First-principles data

Calculations on a surface Zn atom (bonded to 3 O, and to N of the adsorbate; 1.5 Å below the adsorbate-free surface's top heavy atom) beside intact adsorbed SiMe3(NMe2) on bare non-crystalline InGaZnO4 (coverage 0.86 per nm²) with PBEsol ΔSCF on r²SCAN+rVV10 geometries (remark: its lab check passed, but had no case like this; one small patch, and a learned potential made the glass) yield a Zn 2p3/2 binding energy shift relative to the substrate peak of 0.19 eV.